Computed values

Sc6RuBi2 [P-62m], neutral scandium monovacancy (12-fold site), relative to the pure elements, supercell of 27 atoms; GGA-PBEsol; formation energy E_f: 2.15 eV
tantalum(IV) telluride, 2D slab; r²SCAN; lattice parameter along the a axis: 3.710 Å; thickness between the outermost atoms: 3.616 Å